First-principles data

According to r2SCAN, an O atom (bonded to 2 In and 1 Ga at 1.84 to 2.13 Å) in amorphous mixed oxide of indium, gallium and zinc in the atomic proportions 4:1:1 (defect-free, melt-quenched sample 7) (remark: such values missed their lab check; a learned potential made the glass) has a quadrupole coupling C_Q of ¹⁷O of 5.43 MHz and a field-gradient asymmetry η of 0.60. At the RPBE//rev-vdW-DF2 level, the reaction 0.1071 Mo5Si3(s) + SiH3Cl(g) → 0.5357 MoSi2(s) + 1/4 SiCl4(g) + 3/2 H2(g) (remark: not checked against measurements) shows an electronic reaction energy of -0.42 eV, a reaction free energy with each gas at 1 bar (200 °C) of -0.73 eV, a reaction free energy with each gas at 1 bar (300 °C) of -0.79 eV and a reaction free energy with each gas at 1 bar (400 °C) of -0.84 eV. At the r²SCAN + T-matrix and Boltzmann transport level, Cr on Ga's site in zinc-blende GaP (F-43m) (charge -1, 4 unpaired electrons, no free-carrier scattering, 1e20 defects/cm³) (remark: this method missed its lab check on dopants that give free carriers; the defect's scattering is probably a little low; leaves out scattering by the defect's spin or reorientation; rough, as its electronic state depends on the k-points) shows a lattice thermal conductivity at 200 K of 29.6 W/(m K), a lattice thermal conductivity at 400 K of 18.7 W/(m K) and a lattice thermal conductivity at 600 K of 14.1 W/(m K). According to r²SCAN+rVV10, HfO$_2$ + 6.25 at.% Mg (cation basis), orthorhombic Pbca, antipolar, with 3.12% of O sites empty to balance the dopant charge (epitaxial constraint: polar phase (111), biaxial strain 0%, orientation of lowest energy for this phase, 1 SQS, Hf$_{30}$Mg$_2$O$_{62}$) (remark: not checked against measurements) has an energy relative to the polar Pca21 film of -11.5 meV per formula unit.